Calculated properties

Crystal & Case & Functional & Remark & Defect-induced chemical shift of the carbon 1s binding energy (initial state, one atom, highest value among 4 environments at 3.1 Å from the defect centre) [eV] & Initial-state C 1s binding-energy shift caused by the defect (mean over 2 atoms 3.2 Å from the defect's centre, the 4th highest in value of 4 sorts there) [eV] & Defect-induced initial-state C 1s binding-energy shift for one atom 3.2 Å from the defect center (3rd highest value among 4 site types at that distance) [eV] & Defect-induced C 1s core-level binding energy shift (initial-state approximation, single atom at 3.2 Å from the defect centre, 2nd highest in value of 4 groups there) [eV] & Initial-state C 1s binding-energy shift caused by the defect (mean over 2 atoms 3.2 Å from the defect's centre, the highest in value of 4 sorts there) [eV] & Initial-state C 1s binding energy shift due to the defect, for a single atom 3.3 Å from the defect centre [eV] \\
\hline
SiO$_{2}$/4H-SiC (polar faces) & Si on C's site (charge +1; spin moment 1 μB; 6.4 Å into the 4H-SiC from the interface at the Si face (0001) of 4H-SiC; nearest its centre are Si at 0.0 Å, Si at 2.2 Å and Si at 2.2 Å) in a stack & PBEsol on HSE06 geometries & atoms' shifts narrowly missed their lab check; one small model of the interface; not converged with the cell's size & 0.67 & 0.33 & 0.39 & 0.45 & 0.59 & 0.41 \\